{"compound": "Au4Cu2Ni", "space_group": "I4/mmm, tetragonal", "method": "OFR2", "near-Fermi-level density of states (DOS, window half-width ≈ 0.4 eV) [states/eV per atom]": 0.479}
{"compound": "TaIr2Cu", "space_group": "I4/mmm", "system": "neutral Cu vacancy, 32-atom cell", "method": "r²SCAN+rVV10", "near-Fermi-level density of states (DOS, window half-width ≈ 0.4 eV) [states/eV per atom]": 0.554}
{"compound": "CCuY", "space_group": "P42/mmc, tetragonal", "method": "LDA+SOC", "near-Fermi-level density of states (DOS, window half-width ≈ 0.4 eV) [states/eV per atom]": 0.393}
{"compound": "AsB3NP", "space_group": "Cm, monoclinic", "method": "PBEsol", "near-Fermi-level density of states (DOS, window half-width ≈ 0.4 eV) [states/eV per atom]": 0.085}
{"compound": "B3N2Zr6", "space_group": "C2/m, monoclinic", "method": "HSE06", "near-Fermi-level density of states (DOS, window half-width ≈ 0.4 eV) [states/eV per atom]": 0.275}
{"compound": "Al3MoTi4", "space_group": "Cm, monoclinic", "system": "neutral Ti-on-Al antisite (next to 3 Al, 2 Mo and 7 Ti), cell size N_atoms = 32", "method": "HSE06", "near-Fermi-level density of states (DOS, window half-width ≈ 0.4 eV) [states/eV per atom]": 0.580}
{"compound": "niobium diselenide", "space_group": "P-6m2, hexagonal", "system": "Si incorporated on the Se sublattice (site 4 of 4), sublattice concentration 1/24", "method": "HSE06+D3(BJ)", "near-Fermi-level density of states (DOS, window half-width ≈ 0.4 eV) [states/eV per atom]": 0.572}
{"compound": "BrHf15Te11", "space_group": "Cm, monoclinic", "method": "HSE06", "near-Fermi-level density of states (DOS, window half-width ≈ 0.4 eV) [states/eV per atom]": 0.442}
{"compound": "PdScY", "space_group": "Pnma, orthorhombic", "system": "Co incorporated on the Pd sublattice, sublattice concentration 1/8", "method": "r2SCAN", "near-Fermi-level density of states (DOS, window half-width ≈ 0.4 eV) [states/eV per atom]": 1.030}
{"compound": "C14 Mn2Nb", "system": "neutral vacancy on the Mn sublattice (site 2 of 2), cell size N_atoms = 36", "method": "SCAN", "near-Fermi-level density of states (DOS, window half-width ≈ 0.4 eV) [states/eV per atom]": 1.290}
{"compound": "Ta5TiW6", "space_group": "C2/m, monoclinic", "system": "neutral vacancy on the Ta sublattice (site 2 of 3), cell size N_atoms = 24", "method": "HSE06", "near-Fermi-level density of states (DOS, window half-width ≈ 0.4 eV) [states/eV per atom]": 0.797}
{"compound": "CoPt3", "space_group": "Pm-3m", "system": "Ni substituting for Pt, 1 in 24", "method": "r²SCAN+rVV10", "near-Fermi-level density of states (DOS, window half-width ≈ 0.4 eV) [states/eV per atom]": 0.775, "near-EF spin polarization [%]": -23.16, "maximum site-projected spin moment [Bohr magnetons]": 2.263}
{"compound": "Ca2PtGe3", "space_group": "P6/mmm", "system": "Na substituting for Ca (next to 8 Ge and 4 Pt), 1 in 8", "method": "r2SCAN", "near-Fermi-level density of states (DOS, window half-width ≈ 0.4 eV) [states/eV per atom]": 0.261}
{"compound": "ThSi2-type yttrium disilicide", "system": "Rh incorporated on the Si sublattice, sublattice concentration 1/20", "method": "r²SCAN+SOC", "near-Fermi-level density of states (DOS, window half-width ≈ 0.4 eV) [states/eV per atom]": 0.391}
{"compound": "ordered Sr0.5Ca0.5MgZnGe2", "space_group": "C222, orthorhombic", "method": "r2SCAN", "near-Fermi-level density of states (DOS, window half-width ≈ 0.4 eV) [states/eV per atom]": 0.292}
{"compound": "IrLa8Pt5", "space_group": "I-4, tetragonal", "method": "r²SCAN+rVV10", "near-Fermi-level density of states (DOS, window half-width ≈ 0.4 eV) [states/eV per atom]": 0.847}
{"compound": "CaGa6Pt4", "space_group": "P-6m2, hexagonal", "system": "Ni incorporated on the Pt sublattice (10-fold site), sublattice concentration 1/12", "method": "r2SCAN", "near-Fermi-level density of states (DOS, window half-width ≈ 0.4 eV) [states/eV per atom]": 0.353}
{"compound": "CoIr2RhY2", "space_group": "C2/m, monoclinic", "method": "WC", "near-Fermi-level density of states (DOS, window half-width ≈ 0.4 eV) [states/eV per atom]": 0.934}
{"compound": "Al4AsN2P", "space_group": "P3m1, trigonal", "system": "neutral vacancy on the N sublattice (site 2 of 2), cell size N_atoms = 32", "method": "r2SCAN", "near-Fermi-level density of states (DOS, window half-width ≈ 0.4 eV) [states/eV per atom]": 0.118}
{"compound": "Ti4Co7Ge6", "space_group": "Im-3m", "system": "neutral Co vacancy (6-fold site), 34-atom cell", "method": "PBEsol", "near-Fermi-level density of states (DOS, window half-width ≈ 0.4 eV) [states/eV per atom]": 0.816}
{"compound": "Au4Ta", "space_group": "I4/mmm, tetragonal", "method": "HSE12s", "near-Fermi-level density of states (DOS, window half-width ≈ 0.4 eV) [states/eV per atom]": 0.368}
{"compound": "NNi2Si2Sr", "space_group": "I4/mmm, tetragonal", "system": "La incorporated on the Sr sublattice, sublattice concentration 1/5", "method": "optB86b-vdW", "near-Fermi-level density of states (DOS, window half-width ≈ 0.4 eV) [states/eV per atom]": 0.368}
{"compound": "Al3Zr5", "space_group": "Fmmm, orthorhombic", "method": "r2SCAN", "near-Fermi-level density of states (DOS, window half-width ≈ 0.4 eV) [states/eV per atom]": 0.875}
{"compound": "CN3Ti6V2", "space_group": "Cm, monoclinic", "system": "Pb incorporated on the Ti sublattice (site 1 of 6), sublattice concentration 1/18", "method": "r²SCAN+rVV10", "near-Fermi-level density of states (DOS, window half-width ≈ 0.4 eV) [states/eV per atom]": 0.619}
{"compound": "C4Hf4NZr", "space_group": "R3m, rhombohedral", "method": "LDA", "near-Fermi-level density of states (DOS, window half-width ≈ 0.4 eV) [states/eV per atom]": 0.160}
{"compound": "Ta5Nb2C7", "space_group": "R-3m", "system": "V substituting for Ta (site 2 of 3), 6.67% V", "method": "r²SCAN+SOC", "near-Fermi-level density of states (DOS, window half-width ≈ 0.4 eV) [states/eV per atom]": 0.335}
{"compound": "C4Nb4Ti", "space_group": "I4/m, tetragonal", "method": "PBEsol", "near-Fermi-level density of states (DOS, window half-width ≈ 0.4 eV) [states/eV per atom]": 0.433}
{"compound": "YPt6B2", "space_group": "P-31m", "method": "PBEsol", "near-Fermi-level density of states (DOS, window half-width ≈ 0.4 eV) [states/eV per atom]": 0.314}
{"compound": "Ge4Ir", "space_group": "P3121, trigonal", "system": "Cd incorporated on the Ge sublattice (site 2 of 3), sublattice concentration 1/24", "method": "HSE06", "near-Fermi-level density of states (DOS, window half-width ≈ 0.4 eV) [states/eV per atom]": 0.219}
{"compound": "A15 AuZr3", "method": "PBEsol", "near-Fermi-level density of states (DOS, window half-width ≈ 0.4 eV) [states/eV per atom]": 1.020}
{"compound": "ordered NbAs0.125P0.875", "space_group": "Amm2, orthorhombic", "system": "neutral Nb self-interstitial, cell size N_atoms = 32", "method": "r²SCAN+SOC", "near-Fermi-level density of states (DOS, window half-width ≈ 0.4 eV) [states/eV per atom]": 0.332}
{"compound": "Ag3AuSc2", "space_group": "P4mm, tetragonal", "method": "HSEsol", "near-Fermi-level density of states (DOS, window half-width ≈ 0.4 eV) [states/eV per atom]": 0.287}